Computed values

Q: What does DFT-r2SCAN give for LiMnO$_{4}$Si (space group Cmcm, no. 63)?
A: The volume is 9.7 Å³ per atom.

Q: What does HSEsol give for Al$_{8}$Cd$_{8}$PSb$_{7}$Te$_{8}$ (space group P1, no. 1)?
A: The theoretical band gap is 1.76 eV.